C2N2 (#61), at 0.5 GPa by rev-vdW-DF2 -> electron effective mass 2.18 electron masses
Cl6Mn2Pb (#162), -1% uniaxial strain along [0001] by DFT (PBEsol) -> electron effective mass 1.25 electron masses
Ta3V3N10 (Amm2), +1% biaxial strain in the (001) plane by DFT (PBEsol) -> electron effective mass 0.54 electron masses
CsRb3Cd4O2Te4 (P1) by r2SCAN meta-GGA -> electron effective mass 0.21 electron masses
AsB2KO6 (#148) by r2SCAN meta-GGA -> electron effective mass 1.02 electron masses
C4H5ClN2O4 (#14) by rVV10 (remark: doubtful) -> electron effective mass 6.42 electron masses
chalcopyrite AgGaS2 (I-42d), +0.8% biaxial strain in the (110) plane by HSE06 hybrid DFT -> electron effective mass 0.19 electron masses
AsBrC (#160), -0.5% biaxial strain in the (0001) plane by r2SCAN+D3(BJ) (remark: doubtful) -> electron effective mass 1.10 electron masses
C8H2F4O4 (#12), at 4.5 GPa by r2SCAN+D3(BJ) -> electron effective mass 3.00 electron masses
AlF6Na3 (#139), at 10 GPa by r2SCAN meta-GGA -> electron effective mass 0.61 electron masses
Ta2O5 (C2/m), +2.4% uniaxial strain along [001] by DFT (PBEsol) -> electron effective mass 0.72 electron masses
CdK2SiTe4 (#42) by DFT (PBEsol) -> electron effective mass 0.42 electron masses
NaGaSe2 (Ibam), on the lattice of AgGaSe2 by HSE06+D3 -> electron effective mass 0.39 electron masses
MgO6Ta2 (#65) by DFT (PBEsol) -> electron effective mass 0.91 electron masses
Cd5Mg2STe6 (#8), +2% uniaxial strain along [010], other dimensions held by r2SCAN meta-GGA -> electron effective mass 0.14 electron masses
C16H16N2S4 (P-1) by HSE06+D3(BJ) (remark: doubtful) -> electron effective mass 3.71 electron masses
As2Be (#15), at 4 GPa by revTPSS (remark: doubtful) -> electron effective mass 0.17 electron masses
K2ZnCl2Br2 (I4/mmm) by SCAN -> electron effective mass 0.49 electron masses
Cs2S2Zn (#72) by r2SCAN meta-GGA -> electron effective mass 0.29 electron masses
Al6As6GaN (#8), -2.4% uniaxial strain along [100] by DFT (PBEsol) -> electron effective mass 0.11 electron masses
O5P2 (#194) by TPSS -> electron effective mass 0.59 electron masses
CaH6OsSr (#216) by MGGAC -> electron effective mass 0.77 electron masses
CdCu2GeS2Se2 (#5) by TASK -> electron effective mass 0.15 electron masses
C6F4I2 (#14) by rVV10 -> electron effective mass 0.63 electron masses
BiCsS2 (#160) by r2SCAN meta-GGA -> electron effective mass 0.26 electron masses
Al15La3O37Si5 (#9) by DFT (PBEsol) (remark: doubtful: the cell isn't fully relaxed) -> electron effective mass 0.54 electron masses
C10H8N2Te2 (P21/c) by DFT-LDA -> electron effective mass 1.76 electron masses
AgBaNaS4Sn (#82) by HSE06 hybrid DFT -> electron effective mass 0.30 electron masses
C8H12S4 (#2), at 1 GPa by r2SCAN+rVV10 -> electron effective mass 1.95 electron masses
AuGe4K3 (#59) by DFT-LDA -> electron effective mass 0.58 electron masses
Al5As2N3 (#5) by DFT (PBEsol) -> electron effective mass 0.28 electron masses
double perovskite GeLa2MgO6, -3% biaxial strain in the (0001) plane, other dimensions held by r2SCAN meta-GGA -> electron effective mass 1.05 electron masses